Calculated properties

With r2SCAN-D4//ωB97X-D3(BJ), we obtain for an intermediate of the gas-phase silylation Ir(Me-amd)(CO)2 + SiH4 → Ir(SiH3)(CO)2 + HMe-amd (singlet, whose only reacting bonds are the old Ir-N and the new Ir-Si; HMe-amd: N,N'-dimethylacetamidine, Me-amd: N,N'-dimethylacetamidinate) (remark: not checked against measurements) a 298 K enthalpy referenced to the isolated reactants of -50.1 kJ mol⁻¹.
Calculations on gaseous BMe3(NCMe)⁺ (doublet, cation of: (acetonitrile)trimethylboron) with ωB97X-D3(BJ) yield a ZPE correction of 4.378 eV.
Calculations on O vacancy with added F near the amorphous Al2O3/amorphous InGaZnO4 interface (a-Al2O3 side of interface 2, d = 5.1 Å) with HISS (remark: one site in one model; shallow levels aren't counted) yield a charge state stable throughout the band gap of amorphous InGaZnO4 of 1 e.
With r2SCAN, we obtain for an additional Cl atom in a-Ta4N5 (in one cell, at the most stable site, with nearby atoms Ta 2.52, Ta 2.54, N 2.65, N 2.65, N 2.73, Ta 2.73, Ta 2.96, Ta 3.17, Ta 3.20 Å away) (remark: a most stable site has a host atom moved to another place, and a lower one may have been missed; a learned potential made the glass) a QTAIM charge on Cl of -0.71 e, an estimated partial volume per Cl atom of 6.7 Å^3 and a largest displacement of any host atom (here Ta) of 1.85 angstrom.
With r2SCAN+rVV10, we obtain for the reaction Si-O + H2O → Si-OH + H-O of one molecule with one Si-O bond in amorphous phase of Na2Si2O5 (at one 1.63 Å bond picked as typical, with the attacked Si bonded to 4 O, and the leaving O to 2 Si and 1 Na at angles of 117° and 122° to the bond, before the molecule comes) (remark: a learned potential made the glass) a QTAIM charge of the attacked Si center of 3.26 e and a net atomic charge of the leaving O from Bader analysis of -1.66 e.
Calculations on layer-ordered wurtzite AlN with Y on 8.33% of cation sites, all in every second (0001) cation layer (σ = 0, Al44Y4N48 supercell) with LDA yield a √(C_33^D/ρ) of 10.04 km/s.
With r2SCAN+rVV10, we obtain for the rock-salt phase of GaN containing 8.33 at.% Zn (cation basis) and 8.33 at.% O (anion basis) (no applied stress, one SQS realization with cell contents Ga44Zn4N44O4) (remark: not checked against measurements) an a lattice parameter of 4.220 angstrom.
With r2SCAN, we obtain for F on O's site next to interstitial H in α-Al2O3 in R-3c (charge -2, C1 symmetry, atom: the defect's F, with 2 Al as neighbours) an Einstein frequency along the stiffest axis (all other atoms fixed) of 613 1/cm, an Einstein-oscillator wavenumber ν̃_E for one atom vibrating along its second-stiffest axis in an otherwise rigid lattice of 414 1/cm and a lowest principal Einstein frequency of the atom with the rest of the lattice held fixed of 348 1/cm.
With RPBE//r2SCAN+rVV10, we obtain for the removal of one surface atom as ZnBr2(g) on initially bare wurtzite ZnO(10-10), after adsorbing 8.9 HBr per nm² (1.34 nm² cell) (remark: not checked against measurements; a rebuilt layer, which a real surface needn't reach; an upper bound) an E_rem, lowest value among the sites found, any ligands sourced from the surface of 0.97 eV.
Calculations on ReO2(OH)⁺ → ReO2⁺ + OH (gas phase) with ωB97M-V//ωB97X-D3(BJ) (remark: not checked against measurements; a ground state's spin is unsure) yield a 0 K dissociation energy of 5.00 eV.
With r2SCAN+rVV10, we obtain for a free-standing brookite TiO2(210) slab with 5 cation layers (Miller indices referred to a 9.2 × 5.4 × 5.1 Å cell, clean surface) (remark: not checked against measurements; the k-mesh can miss a band edge) a bulk-referenced electron affinity (average of the two surfaces) of 4.82 eV.
Calculations on Pd on Si's site in Si2ON2 in Cmc21 with r2SCAN yield a net atomic charge of Pd from Bader analysis, defect charge state +2 of 1.30 e, a net atomic charge of Pd from Bader analysis, defect charge state +1 of 1.23 e, a net atomic charge of Pd from Bader analysis, defect charge state -1 of 1.02 e, a net atomic charge of Pd from Bader analysis, defect charge state -3 of 0.33 e and a net atomic charge of Pd from Bader analysis, defect charge state -4 of -0.09 e.
With r2SCAN+rVV10, we obtain for antimony cluster containing 4 atoms, supported on molybdenum(110) (putative global minimum, unreacted with the surface) (remark: this method missed its lab check; a much lower form may have been missed) an energy gain per atom on clustering of isolated adatoms (positive if clustering is favourable) of -0.23 eV, an energy cost of splitting off one atom as an isolated adatom of -0.46 eV, a mean adsorption energy per atom relative to free atoms (positive = exothermic) of 4.63 eV and an energy to split into supported clusters of 2 and 2 atoms of -0.47 eV.
Calculations on wurtzite GaN with Hf on 12.5% of the cation sites and compensating vacancies on 4.17% of the cation sites (stress-free, one quasi-random Ga40Hf6N48 cell) with HSE06 (remark: the same calculation in r2SCAN+rVV10 missed its lab check) yield an ε∞ (E ⊥ c) of 5.25 and an extraordinary component of the high-frequency dielectric tensor, E ∥ c of 5.39.
Calculations on a vacancy on the N sublattice adjacent to Fe substituting for Ga in wurtzite gallium nitride in No. 186 (charge +3, spin 5/2, about C3v symmetry, nucleus: Ga with 4 N at 1.93 to 1.97 Å, 3.29 Å from the atom with the most spin, mean of 6 alike) with r2SCAN on HSE06 geometries yield a site spin magnetisation (Voronoi-cell integration) of 0.013 electrons.
With ωB97M-V//PBE0-D3(BJ), we obtain for the gas-phase reaction SiH3(OEt) → SiH3(OH) + C2H4 (remark: not checked against measurements) a one-step enthalpic barrier at 298 K of 262.0 kJ mol⁻¹, an activation Gibbs energy ΔG‡ at 298 K and 1 bar for a single step of 260 kJ mol⁻¹, an activation Gibbs energy ΔG‡ at 500 K and 1 bar for a single step of 258 kJ mol⁻¹ and an activation Gibbs energy ΔG‡ at 700 K and 1 bar for a single step of 256 kJ mol⁻¹.
Calculations on the reaction GeH4(g) + Cl* → H* + GeH3Cl(g) (exchange with a surface group; the two bonds swap partners) at a surface Si atom on Cl-terminated Si(001)-(2×1) with one subsurface Ge atom directly below the reaction site (lateral cell area of 2.36 nm²) with ωB97M-V//r2SCAN+rVV10 with a CCSD(T) cluster correction (remark: not checked against measurements) yield an adsorption energy prior to reaction, negative for binding of -0.14 eV, a reaction energy with both reactants and products at infinite separation of 0.25 eV, an energy of the adsorbed products relative to the separated reactants, before desorption of 0.12 eV and a product desorption energy of 0.13 eV.
With r2SCAN, we obtain for an O atom (neighbours Ga at 1.81 Å (which has 4 O), Zn at 1.98 Å (4 O), Ga at 2.04 Å (5 O); 2.53 Å from the defect) at interstitial H (charge -1; as H on metal; nearest metals Zn at 1.7 Å, Zn at 1.7 Å, Zn at 2.4 Å, Zn at 3.1 Å and In at 3.1 Å) in amorphous indium gallium zinc oxide with an atomic ratio of In:Ga:Zn = 1:3:2 (remark: such values missed their lab check; a learned potential made the glass; usually not the lowest form at this charge) an electric quadrupole coupling constant C_Q of the O-17 nucleus of 6.19 MHz and an electric field gradient asymmetry parameter of 0.20.
Calculations on Pca2₁ ZrO2 with 9.38% Ca on cation sites, compensated by vacancies on 4.69% of O sites (σ = 0, Zr29Ca3O61 SQS (one configuration), monodomain, direction 1 = longest axis, direction 3 = +P defined from the fluorite structure) with LDA (remark: not checked against measurements; the polar phase is strongly distorted; uncertain, as one strain is very soft) yield a piezo coefficient d31 of 2.4 pm/V, a piezo coefficient d32 of -2.0 pm/V, a piezo coefficient d15 of 4.0 pm/V and a piezo coefficient d24 of 13.9 pm/V.
Calculations on the reaction CH2N(CH2)NH2* → CH2NCH2* + NH2* on Ir(111) with r2SCAN+rVV10//rev-vdW-DF2 (remark: not checked against measurements) yield a ΔE_rxn (species adsorbed separately) of -0.68 eV.
With harmonic transition-state theory on r2SCAN+rVV10//rev-vdW-DF2, we obtain for the loss of one H atom from adsorbed CHCHCCHO to the Ru(10-15) surface, leaving CHCHCCO* and H* (remark: the same calculation in rev-vdW-DF2 missed its lab check on barriers) a log10(k_f/s⁻¹) at 200 °C of 7.2, a log10(k_f/s⁻¹) at 300 °C of 8.3, a log10(k_f/s⁻¹) at 400 °C of 9.1 and a log10(k_rev/s⁻¹) at 300 °C, per site at unit coverages of 5.8.
Calculations on the reaction Si-O + HF → Si-F + H-O of one molecule with one Si-O bond in amorphous phase of Si4O5N2 (site selected as typical, Si–O distance 1.62 Å, first shell of 4 O for the attacked Si and 2 Si for the leaving O, Si–O–Si = 131°) with PBE0-D3(BJ) on r2SCAN+rVV10 geometries (remark: a learned potential made the glass) yield a calculated band gap at Γ of the host cell before the molecule is added of 6.73 eV, a calculated HOMO–LUMO gap of the reactant-complex cell at Γ of 6.71 eV, a calculated E_LUMO − E_HOMO at Γ for the TS cell of 6.72 eV and a calculated E_g (supercell, Γ, product state) of 6.74 eV.
With ωB97X-D3(BJ), we obtain for gaseous GeH3I⁻ (doublet, anion of: iodogermane) a maximum Hirshfeld spin population ρ_s(H) of 0.10 and a spin population (Hirshfeld) of the iodine atom of 0.29.
With DD-PBE0 on HSE06 geometries, we obtain for a vacancy on the Ga sublattice adjacent to N substituting for O in monoclinic gallium(III) oxide (charge -1, spin 1/2, on the Ga site with 4 O at a mean 1.84 Å and the O site with 3 Ga at a mean 1.87 Å, about C1 symmetry, nucleus: Ga with 6 O at 1.93 to 2.05 Å, 2.9 Å from the atom with the most spin) (remark: this charge is never the stable one; the isotropic part lacks core polarization) an isotropic hyperfine parameter a(⁶⁹Ga) of 15.6 MHz and a ⁶⁹Ga anisotropic hyperfine parameter b (A∥ = a + 2b) of 2.35 MHz.
Calculations on H interstitial in amorphous In-Ga-Zn-O (In:Ga:Zn = 4:1:1) (independent structural model 2 with 174 atoms) with HSE06 (relaxed in HSE06) + transition-state theory with r2SCAN prefactors (remark: a learned potential made the glass; the activation energy is too high, to judge by measurements) yield a log₁₀(D / cm² s⁻¹) in charge state +1 at 100 °C of -18.4, a log₁₀(D / cm² s⁻¹) in charge state +1 at 200 °C of -14.9, a log₁₀(D / cm² s⁻¹) in charge state +1 at 300 °C of -12.6 and a log₁₀(D / cm² s⁻¹) in charge state +1 at 400 °C of -11.0.
With LAK on r2SCAN geometries, we obtain for an H atom (of a hydroxyl; nearest O at 0.975 and 1.90 Å; its O has Zn at 1.97 Å (which has 4 O), In at 2.22 Å (5 O), In at 2.46 Å (3 O)) at interstitial H (charge -1; as a hydroxyl; nearest metals Zn at 2.5 Å, In at 2.5 Å, In at 2.6 Å, Zn at 2.6 Å and In at 3.6 Å) in low-density amorphous InGaZnO4 (5.24 g/cm³) (remark: such values missed their lab check, which had only other elements; a learned potential made the glass; metals trap two of the electrons, and in HSE06 such forms are almost never as stable as charge +1; includes a lasting rearrangement of the glass) a nuclear quadrupole coupling constant C_Q of ²H of 0.265 MHz and an electric field gradient asymmetry parameter of 0.05.
With ωB97M-V//ωB97X-D3(BJ), we obtain for gaseous AlMe(NEtMe) (name: (ethylmethylamido)(methyl)aluminium) (remark: not checked against measurements) a first vertical ionization energy of 6.95 eV, an ionization energy (adiabatic) of 5.72 eV, a VEA of 0.72 eV, an EA_adiab of 1.09 eV and a vertical detachment energy of the anion of 1.32 eV.
With r2SCAN, we obtain for O vacancy in the vicinity of the a-SiO2/a-La2O3 interface (6.1 Å into the amorphous La2O3 from interface 1, total charge +1, reaction: H in the O vacancy → the vacancy + H on a nearby anion) (remark: one path at one site in one model; a lower spin state wasn't relaxed; not checked against measurements) a forward barrier height of 2.31 eV, an activation energy for the reverse reaction, E_a,r of 0.53 eV and a reaction energy, ΔE of 1.78 eV.
With r2SCAN, we obtain for In on Hf's site near the interface of amorphous HfO2 on amorphous InGaZn4O7 (0.7 Å into the amorphous HfO2 from interface 1, at a site bonded to 5 O, Fermi level at the VBM of amorphous InGaZn4O7, against tetragonal In and hcp Hf) (remark: one site in one model; not checked against measurements) a formation energy, charge state +1 of 6.48 eV, a formation energy, charge state 0 of 7.01 eV and a formation energy, charge state -1 of 7.66 eV.
With r2SCAN with semicore states, we obtain for a Zn atom (bonded to 5 O at 2.00 to 2.33 Å) in a-InZnO (In:Zn = 1:2) (sample 1, generated by quenching, no defect introduced) (remark: such values missed their lab check; a learned potential made the glass) a nuclear quadrupole coupling constant C_Q of ⁶⁷Zn of 22.8 MHz.
Calculations on an O atom (of a hydroxyl; neighbours In at 2.13 Å (which has 6 O), In at 2.27 Å (6 O), In at 2.30 Å (6 O); H at 1.003 Å; 1.0 Å from the defect) at interstitial H (charge +1; as a hydroxyl; nearest metals In at 2.5 Å, In at 2.7 Å, In at 2.7 Å, In at 2.9 Å and In at 3.0 Å) in amorphous In-Ga oxide (In:Ga = 3:1) with HSE06 on r2SCAN geometries (remark: such values missed their lab check; a learned potential made the glass; includes a lasting rearrangement of the glass) yield an electric quadrupole coupling constant C_Q of the O-17 nucleus of -3.75 MHz and an electric field gradient asymmetry parameter of 0.65.
With r2SCAN+rVV10 with HSE06 band edges, we obtain for Na substituting for As in arsenic selenide (As2Se3) in No. 12 (4i Wyckoff site, 3 Se neighbours, mean distance 2.47 Å, most favourable growth conditions, Δμ_Na = -2.25 eV and Δμ_As = -0.31 eV relative to the elemental phases) (remark: not converged with the cell's size; not checked against measurements) a defect formation energy ΔH_D,q (q = 0, E_F = E_V) of 0.93 eV, a defect formation energy ΔH_D,q (q = -2, E_F = E_V) of 1.35 eV and a defect formation energy E^f for a mid-gap Fermi level of 0.29 eV.